Computed values

* Ti2VCN2 (I4/mmm): SevenNet-0 (machine-learned potential) compression modulus 289 GPa
* Y3Ag2Al(110) (P4/mmm, #123), 10.1-Å-thick slab: r²SCAN mean NN distance 3.034 Å, geometric slab thickness excluding atomic radii 7.699 Å, separation of the closest pair of atoms 2.976 Å
* NiSn2 (Fm-3m, #225), neutral Sn antisite on the Ni site, 24-atom supercell: r²SCAN (remark: doubtful) density of states N(E) averaged over approximately EF ± 0.4 eV 0.447 states/eV per atom
* Nb5Fe (Cmmm, #65): PBEsol lattice parameter along the a axis 4.545 Å, lattice parameter b 13.39 Å, unit-cell edge length c 3.196 Å, density 8.886 g cm⁻³, mean NN distance 2.690 Å, separation of the closest pair of atoms 2.659 Å